{"compound": "YPt2CuAl", "space_group": "#119", "method": "r²SCAN", "absorption of a small sphere in water (400 to 700 nm) [μm²/μm³]": 22, "absorption of a small sphere in water (700 to 1350 nm) [μm²/μm³]": 4.8}
{"compound": "YScCuAl", "space_group": "#216", "method": "r²SCAN", "absorption of a small sphere in water (400 to 700 nm) [μm²/μm³]": 18, "absorption of a small sphere in water (700 to 1350 nm) [μm²/μm³]": 6.7}
{"compound": "CoNiAl2", "space_group": "#123", "method": "r²SCAN", "absorption of a small sphere in water (400 to 700 nm) [μm²/μm³]": 18, "absorption of a small sphere in water (700 to 1350 nm) [μm²/μm³]": 10}
{"compound": "Au3InSn", "space_group": "#11", "method": "r²SCAN", "absorption of a small sphere in water (400 to 700 nm) [μm²/μm³]": 15, "absorption of a small sphere in water (700 to 1350 nm) [μm²/μm³]": 2.6}
{"compound": "orthorhombic OsB2", "space_group": "#59", "method": "r²SCAN", "absorption of a small sphere in water (400 to 700 nm) [μm²/μm³]": 17, "absorption of a small sphere in water (700 to 1350 nm) [μm²/μm³]": 4.9}
{"compound": "TiMo2Si6", "space_group": "#21", "method": "r²SCAN", "absorption of a small sphere in water (400 to 700 nm) [μm²/μm³]": 7.3, "absorption of a small sphere in water (700 to 1350 nm) [μm²/μm³]": 2.4}
{"compound": "Y12Pd6In", "space_group": "Im-3", "method": "r²SCAN", "absorption of a small sphere in water (400 to 700 nm) [μm²/μm³]": 22, "absorption of a small sphere in water (700 to 1350 nm) [μm²/μm³]": 5.0}
{"compound": "LaCu3", "space_group": "#59", "method": "r²SCAN", "absorption of a small sphere in water (400 to 700 nm) [μm²/μm³]": 21, "absorption of a small sphere in water (700 to 1350 nm) [μm²/μm³]": 4.0}